According to DFT (r2SCAN), inverse perovskite Ba3PbO (space group #221) has a density of 6.38 g/cm³, an energy above competing phases of -55 meV/atom, a cohesive energy of 3.96 eV/atom and a states at Fermi level of 0.02 per eV per atom.
According to r2SCAN+rVV10, Rb4Ag2CdTe4 (space group Amm2) has a density of 4.87 g/cm³, an energy above competing phases of 51 meV/atom and a cohesive energy of 2.74 eV/atom.
According to DFT (r2SCAN), NiPtCuAl (space group Pmmm) has a density of 11.38 g/cm³, a cohesive energy of 5.03 eV/atom and a states at Fermi level of 0.26 per eV per atom.
At the DFT (r2SCAN) level, Cs2BeTiO4 (space group #44) shows a density of 3.98 g/cm³, an energy above competing phases of 121 meV/atom and a cohesive energy of 5.24 eV/atom.
At the DFT (r2SCAN) level, La5Mg (space group #155) shows a density of 5.72 g/cm³, an energy above competing phases of 7 meV/atom and a states at Fermi level of 1.13 per eV per atom.
According to DFT (r2SCAN), MgZnNBr (space group #51) has a density of 4.05 g/cm³ and a cohesive energy of 3.20 eV/atom.
At the r2SCAN+rVV10 level, CsAsO2 (space group Ama2) shows a density of 4.14 g/cm³, an energy above competing phases of 24 meV/atom and a cohesive energy of 4.03 eV/atom.
According to r2SCAN+rVV10, K2ZnTiSe4 (space group #21) has a density of 4.00 g/cm³, an energy above competing phases of 53 meV/atom and a cohesive energy of 3.65 eV/atom.